Calculated properties

Calculations on a Zr₂Nb₂C₃(112̄0) slab (R3̄m) (4.8 Å slab) with DFT-r2SCAN yield an average nearest-neighbour interatomic distance of 2.125 Å, a height difference between the highest and lowest nuclei in the film of 3.336 Å and a closest atom–atom distance of 2.082 Å.
Calculations on Bi substituting for Sn in Ba5Al5Sn (P-6m2) (1 in 4) with OFR2 (remark: doubtful: it includes the strain energy of another functional's geometry) yield a substitution energy E_sub of -0.78 eV.
Calculations on Y₂NbIr₄Si₃ (P4̄m2) with DFT-r2SCAN yield a cell length a of 4.087 Å and a cell length c of 10.37 Å.
Calculations on ZrPtNiPd3 (R3m) with DFT-r2SCAN yield a volume of 15.3 Å³ per atom.
With r2SCAN+D3(BJ), we obtain for a sheet of ZrV₂Te₆ (C2/m) (1 ML) a vacuum work function of 5.25 eV.
Calculations on Al at the In position (site 2 of 5) in Ag₉In₅ (P3m1) (dopant: Al, 20%) with DFT-PBEsol yield a DOS within ~0.4 eV of EF of 0.316 states/eV per atom.
Calculations on UAu₂Al₂ (Cmme) with SevenNet-0 (machine-learned potential) (remark: not the ground state) yield a volume of 20.0 Å³ per atom.
With rMS-RPBEl, we obtain for S at the O position (next to 2 Hf and 1 W) in Hf₂WTiO₈ (C2) (1 out of 24) a total spin moment ms of the cell of 5.825 μB.
Calculations on a L12 NbRu₃(311) slab (Pm3̄m) (3.5 Å slab) with DFT (LDA) yield a vacuum work function of 4.17 eV.
Calculations on Sr₂Pb₂SiGe (Pmn2₁) with DFT-r2SCAN yield a volume of 29.2 Å³ per atom.
With WC, we obtain for neutral K on the Na site in KNaLi₂S₂ (P4mm) (relative to the pure elements, supercell of 24 atoms) (remark: doubtful: it includes the strain energy of another functional's geometry) an E_f of -0.18 eV.
Calculations on a NiCu(101̄1) slab (R3̄m) (6.4 Å slab) with MEAM (force field) yield an E_surf of 1.52 J/m^2.
Calculations on the (100) surface of BaPdP (I41md) (6.6 Å film) with TM (remark: doubtful: it includes the strain energy of another functional's geometry) yield an E_surf of 1.04 J/m^2.
Calculations on the (010) surface of YScO4 (Cm) (5.3 Å film) with HISS yield a calculated E_gap of 4.32 eV.
With SOGGA, we obtain for CaWO4 (I41/a) a formation enthalpy of -2.62 eV/atom. Experimentally, CaWO4 (I41/a) has a formation enthalpy of -392.5 kcal/mol, or -2.837 eV/atom (298 K).
With N12, we obtain for the (100) surface of YFeIrSi2 (I-4m2) (4.0 Å film) a vacuum work function of 3.78 eV.
Calculations on neutral Ru on the Sc site in ScNbRuRh (F4̄3m) (32-atom simulation cell) with DFT-r2SCAN yield a DOS within ~0.4 eV of EF of 0.709 states/eV per atom.
With DFT-PBEsol, we obtain for Ru4Ir5Co3 (P3m1) a DOS within ~0.4 eV of EF of 1.081 states/eV per atom, a spin polarisation in the vicinity of the Fermi level of -1.34 % and a largest atomic spin magnetic moment of 1.413 μB.
Calculations on Hf₄S₃Se₄Te (Pm) with DFT-r2SCAN yield a calculated HOMO-LUMO energy gap ΔEHL of 0.172 eV.
Calculations on a neutral missing Zn atom (site 4 of 5) in ordered Mg₀.₃₇₅Zn₀.₆₂₅O (R3m) (48-atom simulation cell) with r2SCAN0 yield a calculated largest Eg near the Fermi energy of 1.766 eV, a calculated HOMO-LUMO energy gap ΔEHL of 0.034 eV, a total spin moment ms of the cell of 2 μB and a largest atomic spin magnetic moment of 0.726 μB.
Calculations on an InAl₈(100) slab (I4/mmm) (8.8 Å slab) with DFT-HSE06 yield a vacuum work function of 3.74 eV.
Calculations on Ag at the Al position in D0c Pt₃Al (1 out of 8) with PET-MAD-S 1.6 (machine-learned potential) yield a substitution energy E_sub of 3.12 eV.
Calculations on Na₈Mo₂N₄SO₃ (P1) with PET-MAD-S 1.6 (machine-learned potential) yield a volume of 16.2 Å³ per atom.
Calculations on ordered Pt₂Ge₀.₂Si₀.₈ (C2/m) with PET-OMat-S (machine-learned potential) yield a GH of 58.93 GPa, an E_VRH of 160.8 GPa and an isotropic Poisson ratio (VRH) of 0.364.
With DFT-HSE06, we obtain for Sn at the vanadium position (site 1 of 2) in MgV₂ZrO₆ (R3) (1 out of 8) a calculated HOMO-LUMO energy gap ΔEHL of 1.582 eV, a total spin moment ms of the cell of 15 μB and a largest atomic spin magnetic moment of 2.259 μB.
Calculations on neutral Y on the Zn site in Y₃Zn₂Ga (P4/mmm) (24-atom simulation cell) with DFT-r2SCAN yield a mean outward relaxation of the nearest neighbours around the defect of 0.145 Å and a largest displacement of a host atom of 0.198 Å.
With rev-vdW-DF2, we obtain for ordered FeS₀.₅Te₀.₅ (P4mm) a DOS within ~0.4 eV of EF of 0.852 states/eV per atom.
Calculations on Mg₄FeRh₅ (P4/mmm) with DFT-PBEsol yield a formation enthalpy of -0.32 eV/atom.
Calculations on Ga4AsSb3 (Cm) with r2SCAN+D3(BJ)-ATM yield a calculated largest Eg near the Fermi energy of 0.435 eV and a calculated HOMO-LUMO energy gap ΔEHL of 0.435 eV. In the lab, GaAs0.25Sb0.75 (alloy, F-43m) shows a band gap of 0.68 eV (polycrystal, 300 K, optical).
With DFT-PBEsol, we obtain for Ta₃W₂Mo₃ (Immm) a compression modulus of 266 GPa.
Calculations on W₂Mo₄C₅Si (P3m1) with rev-vdW-DF2 yield a DOS within ~0.4 eV of EF of 0.345 states/eV per atom.
With DFT-PBEsol, we obtain for Ge₃PO₄F₃ (P1) a GH of 7.51 GPa, an E_VRH of 18.07 GPa and an isotropic Poisson ratio (VRH) of 0.203.